Relaxed structures from a DFT study of WCl5 adsorbed on bare In0.5Ga0.5As(110)

They can include metastable forms and reference structures, such as a clean host or a free molecule. Learned potentials proposed many of the starting structures, and made any amorphous part.

A slab (As30Cl5Ga15In15W, net moment 1 μB), relaxed in r2SCAN+rVV10 with the first 24 atoms held:
66
Lattice="10.1604 0 0 -0.0606 14.3474 0 0 0 30" pbc="T T F"
As 9.29 2.441 5
As 2.495 7.223 5.001
As 5.863 12.005 5.002
As 2.868 0.101 5.187
As 6.235 4.884 5.186
As 9.6 9.665 5.185
In 0.324 0.246 5.726
In 3.692 5.027 5.726
In 7.057 9.808 5.729
Ga 7.025 2.679 5.833
Ga 0.23 7.46 5.834
Ga 3.598 12.243 5.835
As 5.894 1.146 7.337
In 0.028 3.471 7.277
As 9.26 5.927 7.338
In 3.393 8.253 7.279
As 2.467 10.711 7.339
In 6.761 13.036 7.279
Ga 3.418 1.101 7.382
Ga 6.785 5.884 7.382
Ga -0.008 10.668 7.379
As 2.648 3.445 7.492
As 6.013 8.226 7.495
As 9.381 13.01 7.493
As 5.927 4.773 9.433
As 9.291 9.567 9.442
As 2.501 14.318 9.436
In 6.844 2.32 9.477
As 9.467 2.254 9.53
Ga 3.45 4.707 9.459
In 0.056 7.118 9.468
As 2.677 7.06 9.533
Ga 6.806 9.464 9.498
As 6.046 11.837 9.543
In 3.416 11.856 9.5
Ga 0.019 14.234 9.505
As 2.574 3.542 11.428
Ga 0.126 3.56 11.47
As 5.888 8.302 11.491
As 9.285 13.063 11.514
As 6.06 1.005 11.613
As 9.42 5.84 11.585
Ga 3.419 8.206 11.62
As 2.631 10.559 11.641
Ga 6.817 12.998 11.613
In 3.424 1.066 11.686
In 6.791 5.845 11.7
In -0.002 10.572 11.748
Ga 6.958 2.644 13.134
Ga 3.718 12.13 13.13
In 0.368 0.149 13.337
Ga 0.281 7.218 13.325
In 7.046 9.784 13.281
In 3.513 4.984 13.374
As 9.396 2.516 13.546
As 2.669 7.393 13.809
As 6.054 12.144 13.795
As 6.062 4.689 13.978
As 9.498 9.378 14.017
As 2.79 14.207 13.988
Cl 2.123 3.321 15.026
Cl 9.738 5.697 15.29
W 10.042 3.393 15.963
Cl 0.128 1.166 16.567
Cl 7.881 3.356 16.566
Cl 0.902 4.151 17.863
